{"compound": "alpha-quartz silicon dioxide", "space_group": "P3221", "system": "Al atom occupying a Si lattice site (Al_Si), net spin moment: 1 μB for charge 0, 0 μB for charge -1", "method": "DD-r2SCAN", "(0/-) defect level above the top of the valence band [eV]": 3.06, "(0/-) defect level below the bottom of the conduction band [eV]": 7.52}